DFT results

GdCoBC (space group Cc) | PBEsol | mean nearest-neighbour distance of C: 1.502 angstrom | mean nearest-neighbour distance of B: 1.502 angstrom
LaCoBC (space group Cc) | r²SCAN | mean nearest-neighbour distance of C: 1.491 angstrom | mean nearest-neighbour distance of B: 1.491 angstrom
W2BC2 (space group Imm2) | r²SCAN | mean nearest-neighbour distance of C: 1.657 angstrom